B3LYP run on Cd4ZnHgSe6 (P1) finished: theoretical electronic band gap = 1.54 eV
optPBE-vdW run on Ni5Pd2Zn (I4/mmm) finished: theoretical electronic band gap = 0.00 eV
r2SCAN meta-GGA run on ordered Ge0.8Si0.2C (Cm), +1.5% uniaxial strain along [010], other dimensions held finished: theoretical electronic band gap = 0.00 eV
HSE06 hybrid DFT run on Y4Ta2O11 (P-1) finished: theoretical electronic band gap = 5.42 eV